First-principles data

reaction AlCpI2* → AlCpI* + I* on Al-terminated θ-CuAl2(001) by RPBE//rev-vdW-DF2 (remark: an adsorbate has partly split) → activation barrier from the adsorbed reactant 0.17 eV
reaction Ti(CH3CH(CH3)OH)(CH3CH(CH3)O)(NH2)* → Ti(CH3CH(CH3)O)(NH2)* + CH3CH(CH3)OH* on N/Ti-terminated TiN(100) by rev-vdW-DF2 (remark: this method missed its lab check) → activation barrier from the adsorbed reactant 0.33 eV
the reaction Ru(EtCp)2* → Ru(EtCp)* + (EtCp)* on Ru(0001) precovered with 0.6 (EtCp) per nm², 1.59 nm² cell by r2SCAN+rVV10//rev-vdW-DF2 (remark: the same calculation in rev-vdW-DF2 missed its lab check on clean surfaces' barriers; DFT didn't follow the whole path) → activation barrier from the adsorbed reactant 1.37 eV
the reaction HCN* → CN* + H* on Ir(211) by r2SCAN+rVV10//rev-vdW-DF2 (remark: the same calculation in rev-vdW-DF2 missed its lab check) → activation barrier from the adsorbed reactant 0.44 eV, energy of the transition state relative to the gas-phase reactant -1.83 eV
surface decomposition of SiBr3Cl* to SiBr2Cl* + Br* on the Si termination of tetragonal-phase MoSi2(112) by optB88-vdW//rev-vdW-DF2 (remark: the same calculation in rev-vdW-DF2 missed its lab check) → activation barrier from the adsorbed reactant 0.40 eV, energy of the transition state relative to the gas-phase reactant -0.24 eV
Cl elimination from cyclo[CH(SiCl2)CHCHCHCH]* to give cyclo[CH(SiCl)CHCHCHCH]* + Cl* on the Si-terminated (011) face of RhSi in the MnP structure (b < a < c) by RPBE//rev-vdW-DF2 → activation barrier from the adsorbed reactant 0.31 eV
decomposition of surface-bound AlH2Cl to surface-bound AlHCl and hydrogen adatom on Cu(111) by optB88-vdW//rev-vdW-DF2 (remark: the same calculation in rev-vdW-DF2 missed its lab check) → activation barrier from the adsorbed reactant 0.06 eV, energy of the transition state relative to the gas-phase reactant -1.48 eV
the reaction MoO2(NH2)Br* → MoO2(HBr)(NH)* on Mo/N-terminated β-Mo2N(001) by RPBE//rev-vdW-DF2 (remark: the program warned about an electronic state; only an estimate, as no saddle converged) → activation barrier from the adsorbed reactant 2.73 eV
reaction Me-amd* → CH3NC(CH3)NCH2* + H* on Al/Ir-terminated IrAl(110), Me-amd: N,N'-dimethylacetamidinate by optB88-vdW//rev-vdW-DF2 (remark: the same calculation in rev-vdW-DF2 missed its lab check) → activation barrier from the adsorbed reactant 0.69 eV
reaction Al(hfac)(CH3)* → Al(hfac)* + CH3* on Rh(111), hfac: hexafluoroacetylacetonate by rev-vdW-DF2 (remark: this method missed its lab check) → activation barrier from the adsorbed reactant 0.69 eV
surface reaction Ta(NH)F3(a) → TaNF3(a) + H(a) on the N termination of ε-TaN(10-11) by rev-vdW-DF2 (remark: this method missed its lab check) → activation barrier from the adsorbed reactant 0.85 eV
reaction Mo((CH3)3CN)2(N(CH3)2)2* → Mo(CH3C(CH2)(CH3)N)((CH3)3CN)(N(CH3)2)2* + H* on Mo(110) precovered with 9.1 O per nm², 1.75 nm² cell by RPBE//rev-vdW-DF2 (remark: the layer rearranges into a higher form than its reference, and a lower one may exist; the reactant is unbound in this method, so this means little) → activation barrier from the adsorbed reactant 1.48 eV